DFT results

Crystal & Symmetry & Case & experiment & Functional & Remark & Result \\
\hline
orthorhombic CrMoO$_{4}$ & No. 65 & - & - & r2SCAN & - & largest atomic moment 2.33 μB; magnetisation 0.00 T; lead of parallel spins over the best other order -32 meV per magnetic atom \\
Ba4Zr3TiO12 & I4mm & - & - & HSE06 & - & calculated band gap with spin-orbit coupling 4.19 eV; density 6.21 g/cm³; energy above competing phases 10 meV/atom \\
TaAu2 & Cmcm & - & - & r2SCAN+rVV10 & - & energy of formation -0.1 eV/atom \\
cubic K$_{4}$Ga$_{4}$Sn$_{12}$Ge$_{7}$ & No. 218 & - & - & r2SCAN & - & energy of formation -0.2 eV/atom \\
monoclinic BaGeSe$_{2}$ & No. 9 & (010) surface & - & r2SCAN+rVV10 & - & surface energy 0.2 J/m2 \\
Li3Ca2N2 & R-3m & - & - & r2SCAN & - & bulk modulus 40 GPa \\
monoclinic Pd$_{5}$B & No. 14 & - & - & r2SCAN & - & ratio of the second-greatest to the greatest of the three principal plasma energies 0.98; share of sunlight that a flat surface absorbs 35 %; transmittance of daylight through a film 10 nm thick 28 %; plasmonic quality −ε1/ε2 at 633 nm 0.43; reflectance at 633 nm 62 %; contrast of the reflectance between polarisations at 633 nm 2 points \\
rhombohedral GeSe & No. 166 & - & GeSe (Pnma): formation enthalpy -0.26066 eV/atom (298.15 K) & r2SCAN+rVV10 & - & energy of formation -0.2 eV/atom \\
Ba2ZrSbO6 & R3 & - & - & r2SCAN & - & net moment 0.0 μB/atom \\
hexagonal Cr$_{3}$CoBe$_{3}$B$_{2}$ & No. 189 & - & - & PBEsol & - & net moment 0.2 μB/atom \\
hexagonal Y$_{2}$CS & No. 194 & wavelength: 850, thickness: 600, diameter: 5, bias: 1.2, gap: HSE06, bands: hse06 & - & a photodiode's simulation (drift-diffusion, with HSE06's gap and carriers and r2SCAN's spectrum) & - & photodiode bandwidth 36.80 GHz; quantum efficiency at 850 nm 100 %; bandwidth-efficiency product 36.77 GHz; saturation current density 14746.5 A/cm² \\
monoclinic Rb$_{2}$Na$_{2}$InAl$_{3}$Bi$_{4}$Sb$_{12}$ & No. 6 & temperature: 300 & - & Boltzmann equation in PET-MAD, on a structure that the potential relaxed and DFT didn't & - & mean lattice thermal conductivity at 300 K by the Boltzmann equation in a learned potential 0.46 W/(m K); lattice thermal conductivity in its best direction at 300 K by the Boltzmann equation in a learned potential 0.92 W/(m K); lattice thermal conductivity in its worst direction at 300 K by the Boltzmann equation in a learned potential 0.24 W/(m K); ratio of the best direction's lattice thermal conductivity to the worst's at 300 K by the Boltzmann equation in a learned potential 3.88; mean lattice thermal conductivity with one isotope of each element at 300 K by the Boltzmann equation in a learned potential 0.47 W/(m K); mean width of the phonons, as a share of their frequency, at 300 K by the Boltzmann equation in a learned potential 6.94 % \\
ScCu3Al2 & P63/mmc & - & - & r2SCAN & - & bulk modulus 118 GPa \\
tetragonal Ga$_{2}$SbP & No. 122 & - & - & r2SCAN+rVV10 & - & energy of formation -0.3 eV/atom \\
monoclinic Cd$_{3}$Sb$_{2}$O$_{8}$ & No. 15 & (100) surface & - & r2SCAN & - & ionization energy 7.4 eV \\
Ti3ON & R-3 & (0001) surface & - & r2SCAN & - & surface energy 2.1 J/m2 \\
rhombohedral MgZn$_{3}$Ti$_{4}$O$_{12}$ & No. 146 & temperature: 300 & - & HSE06 & - & lattice thermal conductivity along c at 300 K by the Boltzmann equation in HSE06 4.84 W/(m K) \\
hexagonal Ti$_{5}$Si$_{3}$C & No. 193 & (10$\bar{1}$1) surface & - & r2SCAN & - & work function 3.7 eV \\
rhombohedral Fe$_{3}$Ni & No. 166 & - & - & r2SCAN & - & shear modulus 87 GPa; Young's modulus 227 GPa \\
Rb3KBa2Cu2 & P3 & - & - & r2SCAN & - & net moment 0.0 μB/atom \\
tetragonal Ta$_{2}$Si & No. 140 & - & - & PBEsol & - & net moment 0.0 μB/atom \\
YMnCo4 & I-4m2 & (100) surface & - & r2SCAN & - & surface energy 1.9 J/m2 \\
orthorhombic Be$_{3}$Sn$_{2}$P$_{4}$Se & No. 36 & - & - & r2SCAN & - & energy of formation -0.4 eV/atom \\
trigonal CuW$_{2}$N$_{3}$ & No. 164 & - & - & HSE06 & - & calculated least direct gap 0.12 eV \\
monoclinic SOF$_{2}$ & No. 4 & - & - & HSE06+D3 & - & net moment 0.0 μB/atom \\
trigonal Mg$_{3}$Zn$_{3}$Mn$_{2}$Mo$_{7}$ON$_{14}$ & No. 156 & temperature: 300 & - & r2SCAN & without scattering by spins & mean lattice thermal conductivity with one isotope of each element at 300 K by the Boltzmann equation in r2SCAN 20.78 W/(m K) \\
orthorhombic CsInSb$_{4}$ & No. 62 & temperature: 300, bands: hse06, carriers: electrons, doping: 19 & - & strained cells' stresses (r2SCAN) & - & longitudinal modulus, as AMSET was given it 39 GPa \\
tetragonal CrTiVO$_{6}$ & No. 102 & double counting: following, bands: r2scan, kelvin: 600, wavelength: 633 & - & r2SCAN+DMFT at 600 K with no U on the anions, paramagnetic, at long wavelengths & - & long-wave refractive index by DMFT 2.84 \\
rhombohedral Mg$_{3}$Zr$_{8}$N$_{11}$ & No. 166 & - & - & r2SCAN & - & net moment 0.0 μB/atom \\
CsRb2GaOS2 & P21/c & - & - & r2SCAN & - & density 3.75 g/cm³; energy above competing phases -3 meV/atom; cohesive energy 3.47 eV/atom \\
TlBaTiNbO6 & R3m & - & - & r2SCAN & - & energy of formation -2.8 eV/atom \\
hexagonal LuGaO$_{3}$ & No. 194 & - & - & r2SCAN & - & volume 12 Å³/atom \\